r2SCAN+rVV10 predicts that orthorhombic NiGe(101) deposited on monoclinic AlNbO$_4$(110) (remark: this method failed a lab check: work of separation) has a work of separation of 1.26 J/m2.
r2SCAN+rVV10 gives I23 Bi12SiO20(110) on P-4m2 AlGaAs2(112) [zincblende (110)] a work of separation of 0.68 J/m2, a shortest distance across the interface of 1.78 Å and an interfacial dipole shift of -1.39 eV.
r2SCAN+rVV10 gives tetragonal BaMoO$_4$(001) deposited on orthorhombic Na$_3$AgO$_2$(001) a work of separation of 0.63 J/m2, a shortest distance across the interface of 2.19 Å and an interfacial dipole shift of 2.54 eV.
r2SCAN+rVV10 gives tetragonal BaO$_2$(110) deposited on tetragonal Sr$_4$As$_2$O(110) a work of separation of 0.92 J/m2, a shortest distance across the interface of 2.37 Å and an interfacial dipole shift of -0.87 eV.
r2SCAN+rVV10 predicts that Pa-3 FeS2(100) on Pm-3m SrTiO3(100) has a work of separation of 0.90 J/m2, a shortest distance across the interface of 2.60 Å and an interfacial dipole shift of -0.60 eV.
r2SCAN+rVV10 gives CuZn(110) on a MgWO$_4$(010) substrate (remark: this method failed a lab check: a work of adhesion's change between two substrates) a work of separation of 0.58 J/m2, an adhesion energy W$_{ad}$ (capped at twice the metal's surface energy) of 0.58 J/m2 and a contact angle of 130 deg.
r2SCAN+rVV10 gives rutile-type IrO$_2$(100) deposited on orthorhombic Ti$_9$Se$_2$(010) a work of separation of 4.85 J/m2, a shortest distance across the interface of 1.82 Å and a Φ(IrO$_2$) − Φ(Ti$_9$Se$_2$) of 2.11 eV.
r2SCAN+rVV10 gives rhombohedral Al$_6$Ge$_5$(10$\bar{1}$1) deposited on tetragonal MgSiAs$_2$(100) a work of separation of 1.38 J/m2, a shortest distance across the interface of 2.33 Å and an interfacial dipole shift of 0.21 eV.
r2SCAN+rVV10 predicts that D03-ordered Fe$_3$Al(111) deposited on TiSi$_2$(001) (Fddd) has a work of separation of 3.90 J/m2, a shortest distance across the interface of 2.25 Å and a Φ(Fe$_3$Al) − Φ(TiSi$_2$) of 0.09 eV.
r2SCAN+rVV10 gives Al(001) on a NiSi$_2$(110) substrate (remark: this method failed its lab check) a work of separation of 2.07 J/m2, an adhesion energy W$_{ad}$ (capped at twice the metal's surface energy) of 2.07 J/m2 and a contact angle of 43 deg.
r2SCAN+rVV10 gives orthorhombic In$_4$Te$_3$(100) deposited on orthorhombic GeSe(100) a work of separation of 0.50 J/m2, a shortest distance across the interface of 2.77 Å and an interfacial dipole shift of 0.42 eV.
r2SCAN+rVV10 gives F-43m InAs(110) on I-42d CuAlTe2(110), fit 3 a work of separation of 0.53 J/m2, a minimum film–substrate interatomic distance of 2.39 Å and a potential step due to the interface dipole of -0.09 eV.